Computed values

According to PBEsol+DMFT, AgMn2AsTe4 [I-42m] (remark: not the ground state) has a largest long-lived d-shell local moment in the paramagnetic state of 4.738 μB and a max. d-shell μ_inst of 4.767 μB. At the r²SCAN level, Co substituting for Rh in YRhAl4Ge2 [R-3m] (1 in 4) shows a DOS near EF (about ±0.4 eV) of 0.257 states/eV per atom. At the TASK level, the (100) surface of GaAl4P4As [Imm2] (3.9 Å film) shows a computed bandgap of 3.11 eV. According to GGA-PBEsol, a (11-20) slab of CaMgAu4In2 [R-3m] (9.5 Å slab) has a DOS near EF (about ±0.2 eV) of 0.335 states/eV per atom. At the PBEsol+DMFT level, RbAg2FeV2O8 [P-3] (remark: not the ground state) shows a largest long-lived d-shell local moment in the paramagnetic state of 4.658 μB and a max. d-shell μ_inst of 4.693 μB. According to AM05, a (110) slab of SrLa2 [I4/mmm] (7.9 Å slab) has a surface formation energy of 0.78 J m⁻². According to r²SCAN, a neutral K vacancy (4-fold site) in K4BeAs2 [R-3m] (49-atom cell) has an average outward relaxation of the first-neighbor shell around the defect of 0.269 Å and a maximum atomic displacement in the host lattice of 0.482 Å. At the WC level, TiMoAl2 [Imm2] shows a computed bandgap of 0.00 eV.